| Crystal | Space group | Case | Functional | Result |
|---|---|---|---|---|
| NiPtFe | P3m1 | +0.8% biaxial strain in the (11-20) plane | MACE-MPA-0 (machine-learned potential) | E(ε) − E(0) 1.748 meV/atom; direction-averaged in-plane stress σ_ip (positive for tension) 2.638 GPa |
| PTO | P4mm | +3.6% biaxial strain in the (001) plane | vdW-DF-C09 | E(ε) − E(0) 27.86 meV/atom; direction-averaged in-plane stress σ_ip (positive for tension) 9.723 GPa |
| Ti2N2O | Cmc21 | +1% uniaxial strain along [100] | GGA-PBEsol | E(ε) − E(0) 0.527 meV/atom; tension-positive uniaxial stress 1.101 GPa |
| ordered PbSe0.875Te0.125 | C2/m | +2% biaxial strain in the (100) plane, other dimensions held | MACE-MPA-0 (machine-learned potential) | E(ε) − E(0) 7.035 meV/atom; direction-averaged in-plane stress σ_ip (positive for tension) 1.758 GPa |